* thermal Ir ALD (precursor: Ir(COD)Cp, reactant: CH3CH2OH, substrate: Ir(111)), doses: 10 Pa for 2 s then 100 Pa for 10 s, with 5 s purges, cod: 1,5-cyclooctadiene: a mean-field microkinetic model on RPBE//rev-vdW-DF2 (worse than guessing on published processes) (remark: this model missed its lab check; the model has no sink for the precursor's carbon, so any that stays limits growth; no growth of Ir; that may be false, as this functional puts deposition too far uphill) net areal density of Ir atoms added per cycle at 100 °C 0.00 atoms/nm², net areal density of Ir atoms added per cycle at 200 °C 0.00 atoms/nm², net areal density of Ir atoms added per cycle at 300 °C 0.00 atoms/nm², net areal density of Ir atoms added per cycle at 400 °C 0.00 atoms/nm²